DFT results

[HSE06 on r2SCAN geometries] indium gallium oxide (amorphous, 1 In per 1 Ga), Ga atom (bonded to 4 O; 3.44 Å from the defect) at interstitial H (charge +1; as a hydroxyl; nearest metals In at 2.7 Å, In at 2.7 Å, Ga at 2.8 Å, In at 2.8 Å and In at 2.9 Å) (remark: such values missed their lab check; a learned potential made the glass; includes a lasting rearrangement of the glass): C_Q(⁷¹Ga) = -20.8 MHz
[DFT-r2SCAN] non-crystalline InGaZnO4, Ga atom (with a share of the trapped electrons; neighbours O at 1.88, 1.89 and 1.92 Å; nearest metal In at 2.74 Å; 1.74 Å from the defect) at an O vacancy (charge 0; the missing O was bonded to 1 In, 1 Ga and 2 Zn; nearest metals In at 1.7 Å, Ga at 1.7 Å, Zn at 2.4 Å, Zn at 2.8 Å and In at 3.6 Å) (remark: such values missed their lab check; a learned potential made the glass): C_Q(⁷¹Ga) = -20.2 MHz, asymmetry parameter of the nuclear quadrupole interaction = 0.89
[LAK on r2SCAN geometries] indium gallium oxide (amorphous, 1 In per 2 Ga), Ga atom (bonded to 4 O; to 5 O without the defect; 3.48 Å from the defect) at an O vacancy (charge +2; the missing O was bonded to 1 In and 2 Ga; nearest metals Ga at 1.8 Å, Ga at 2.2 Å, In at 2.7 Å, Ga at 3.5 Å and Ga at 3.5 Å) (remark: such values missed their lab check; a learned potential made the glass; includes a lasting rearrangement of the glass; the sign means little, as η is near 1): C_Q(⁷¹Ga) = -30.7 MHz
[DFT-r2SCAN] amorphous In-Ga-Zn-O (In:Ga:Zn = 4:2:3), Ga atom (bonded to 4 O; to 5 O without the defect; 2.38 Å from the defect) at interstitial H (charge +1; as a hydroxyl; nearest metals Ga at 2.4 Å, Zn at 2.5 Å, In at 2.5 Å, Zn at 2.7 Å and In at 2.7 Å) (remark: such values missed their lab check; a learned potential made the glass): C_Q(⁷¹Ga) = -10.5 MHz, asymmetry parameter of the nuclear quadrupole interaction = 0.38